Simulation summary

PBEsol predicts that monoclinic Y2Fe2Ga in P2/m has a bulk modulus of 91 GPa.
PET-OMat-S (machine-learned potential) predicts that cubic Sc5AgSe8 in F-43m has a bulk modulus of 58 GPa.
PET-OMat-S (machine-learned potential) predicts that monoclinic MnFePd4Al8 in P2/m has a bulk modulus of 131 GPa.
PBEsol gives tetragonal CaFeNiSi2 in I-4m2 a bulk modulus of 122 GPa.
SevenNet-l3i5 (machine-learned potential) gives Rh2Ni3 in R-3m a bulk modulus of 219 GPa.
PET-MAD-S 1.6+D3(BJ) (machine-learned potential) gives tetragonal CsClF in I4/mmm a bulk modulus of 22 GPa.
EAM (force field) gives Mg2Pd2Ag3Au9 in C2 a bulk modulus of 129 GPa.
PBEsol predicts that trigonal Na2PtC6N6 in P-31m has a bulk modulus of 20 GPa.
MACE-MPA-0 (machine-learned potential) predicts that tetragonal Nb6ON5 in I4/mmm has a bulk modulus of 230 GPa.
r²SCAN+rVV10 predicts that β-GeTe has a bulk modulus of 53 GPa. When GeTe (R3m) is measured, the bulk modulus is 49.9 GPa.
MEAM (force field) predicts that CrMn5 in Amm2 has a bulk modulus of 143 GPa.
rigid-ion Morse (force field) predicts that tetragonal Mg2Zn4GeO8 in I4/mmm has a bulk modulus of 156 GPa.
PET-OMAD-S (machine-learned potential) gives RhPt8Pd2 in C2/m a bulk modulus of 261 GPa.
rVV10 predicts that BiSb3Se4Cl4 in Cm has a bulk modulus of 23 GPa.
PBEsol gives tetragonal Mg6AuGa in I4/mmm a bulk modulus of 48 GPa.
PET-OMat-S (machine-learned potential) predicts that tetragonal Sc4NiCu3 in P4/mmm has a bulk modulus of 91 GPa.
r2SCAN predicts that AuPO4 in I-4 has a bulk modulus of 68 GPa.
MACE-MPA-0 (machine-learned potential) predicts that MgAg2TiSe4 in I-4 has a bulk modulus of 39 GPa.
PET-OMat-S (machine-learned potential) gives hexagonal TiCr6P4 in P-6m2 a bulk modulus of 185 GPa.
MACE-MPA-0 (machine-learned potential) gives tetragonal Ta4Ir5 in I4/mmm a bulk modulus of 258 GPa.
r2SCAN predicts that trigonal FeCo3Pd2 in P-3m1 has a bulk modulus of 187 GPa.
r2SCAN predicts that rhombohedral Hf2PdNiSi2 in R3m has a bulk modulus of 160 GPa.
PET-OMAD-S (machine-learned potential) gives orthorhombic Ga5SbAs2Se3 in Pmm2 a bulk modulus of 41 GPa.
PBEsol predicts that VIrGa in P-62m has a bulk modulus of 234 GPa.
MACE-MPA-0 (machine-learned potential) predicts that orthorhombic KNa3O2 in Imma has a bulk modulus of 30 GPa.
MACE-MPA-0 (machine-learned potential) gives rhombohedral Sc4Ag2ZnGa in R-3m a bulk modulus of 68 GPa.
MACE-MPA-0 (machine-learned potential) gives Hf4Se in I-42d a bulk modulus of 132 GPa.
MACE-MPA-0 (machine-learned potential) predicts that Ta5TiFe2 in P-4m2 has a bulk modulus of 145 GPa.
HSE06+D3(BJ) predicts that monoclinic ScSbS3 in P21/m has a bulk modulus of 44 GPa.
PET-MAD-S 1.6 (machine-learned potential) gives tetragonal Sr3Ca4 in I4/mmm (remark: doubtful: it relaxed to a cell whose proportions differ from the given one's by over 8%) a bulk modulus of 15 GPa.
PBEsol predicts that tetragonal ZrTiAg in P4/nmm has a bulk modulus of 119 GPa.
BEEF-vdW predicts that tetragonal Ca2RhAgN in P4/mmm has a bulk modulus of 67 GPa.